First-principles data

CeThOs4B4 (#22) was studied in r²SCAN (remark: the magnetic order is undecided), where its highest magnetic moment on any atom equals 0.67 μ_B, its saturation magnetization equals 0.05 T, its absolute DOS spin polarization at EF equals 53 % and its magnetic energy difference ΔE = E_other − EFM (lowest-energy other order) equals 2 meV per magnetic atom. RbSn2F5 (#42) was studied in an independent-particle absorption spectrum (r2SCAN+rVV10, shifted to HSE06's gap), where its photon energy at which the absorption coefficient reaches 1 μm⁻¹ equals 4.41 eV, its electronic contribution to the relative permittivity at the independent-particle level equals 3.24, its spread of the absorption onset energy E_onset between polarisations equals 0.30 eV and its calculated absorption onset relative to the band gap equals 0.01 eV. BaAl2F8 (#139) was studied in HSE06, where its calculated electronic band gap equals 9.34 eV. K4BaTe2 (#166) was studied in a learned potential, on a structure that the potential relaxed and DFT didn't, where its volume after relaxation with a machine-learning interatomic potential instead of DFT equals 50.47 Å³/atom, its ΔEf with both energy and relaxation from an ML potential instead of DFT equals -0.992 eV per atom and its energy relative to competing phases from a machine-learning potential, on a geometry optimized with the potential but not with DFT equals 110 meV atom⁻¹.